Crystal & Symmetry & System & Theory & Remark & Result \\
\hline
4H-SiC & No. 186 & Cu$_\text{Si}$, 4H crystal, h site of the Si sublattice, uncharged defects, spin 2S = 3, n$_{def}$ = 1×10²⁰ cm⁻³ & r2SCAN + T-matrix and Boltzmann transport & this method missed its lab check; leaves out scattering by the defect's spin or reorientation & ⟨τ$_{ph}$-def⁻¹⟩ at 2 THz 0.29 ns⁻¹; ⟨τ$_{ph}$-def⁻¹⟩ at 3 THz 2.2 ns⁻¹; ⟨τ$_{ph}$-def⁻¹⟩ at 4 THz 19 ns⁻¹; ⟨τ$_{ph}$-def⁻¹⟩ at 6 THz 190 ns⁻¹; ⟨τ$_{ph}$-def⁻¹⟩ at 8 THz 70 ns⁻¹; ⟨τ$_{ph}$-def⁻¹⟩ at 12 THz 100 ns⁻¹ \\
diamond (C) & - & Si$_\text{i}$, charge state 0, 2 unpaired spins, defect concentration 1e20 cm⁻³ & HSE06 (partly with r2SCAN force constants) + T-matrix and Boltzmann transport & the same calculation in r2SCAN missed its lab check; leaves out scattering by the defect's spin or reorientation; from a small supercell, whose images affect the defect strongly & ⟨τ$_{ph}$-def⁻¹⟩ at 4 THz 1.0 ns⁻¹; ⟨τ$_{ph}$-def⁻¹⟩ at 6 THz 7.2 ns⁻¹; ⟨τ$_{ph}$-def⁻¹⟩ at 8 THz 110 ns⁻¹; ⟨τ$_{ph}$-def⁻¹⟩ at 12 THz 290 ns⁻¹; ⟨τ$_{ph}$-def⁻¹⟩ at 16 THz 230 ns⁻¹; ⟨τ$_{ph}$-def⁻¹⟩ at 24 THz 140 ns⁻¹ \\
alpha-Ga$_{2}$O$_{3}$ & No. 167 & Si$_\text{Ga}$, 1E20 defects/cc, defect charge +1, free-carrier scattering off & PBEsol (partly with r2SCAN force constants) + T-matrix and Boltzmann transport & the same calculation in r2SCAN missed its lab check on dopants that give free carriers; the defect's scattering is probably a little low & ⟨τ$_{ph}$-def⁻¹⟩ at 1.5 THz 0.40 ns⁻¹; ⟨τ$_{ph}$-def⁻¹⟩ at 2 THz 1.7 ns⁻¹; ⟨τ$_{ph}$-def⁻¹⟩ at 3 THz 22 ns⁻¹; ⟨τ$_{ph}$-def⁻¹⟩ at 4 THz 43 ns⁻¹; ⟨τ$_{ph}$-def⁻¹⟩ at 6 THz 52 ns⁻¹; ⟨τ$_{ph}$-def⁻¹⟩ at 8 THz 80 ns⁻¹ \\
wurtzite AlN & No. 186 & P$_\text{N}$, 1 × 10²⁰ neutral defects per cubic centimeter & PBEsol (partly with r2SCAN force constants) + T-matrix and Boltzmann transport & the same calculation in r2SCAN missed its lab check & ⟨τ$_{ph}$-def⁻¹⟩ at 2 THz 0.45 ns⁻¹; ⟨τ$_{ph}$-def⁻¹⟩ at 3 THz 3.7 ns⁻¹; ⟨τ$_{ph}$-def⁻¹⟩ at 4 THz 29 ns⁻¹; ⟨τ$_{ph}$-def⁻¹⟩ at 6 THz 150 ns⁻¹; ⟨τ$_{ph}$-def⁻¹⟩ at 8 THz 100 ns⁻¹; ⟨τ$_{ph}$-def⁻¹⟩ at 12 THz 71 ns⁻¹ \\